[r2SCAN meta-GGA] HfWSi (Pnma): shear modulus = 119 GPa, Young's modulus = 301 GPa, Poisson ratio = 0.26, density = 13.1 g/cm³, hydrostatic bulk modulus = 210 GPa, universal anisotropy index = 0.68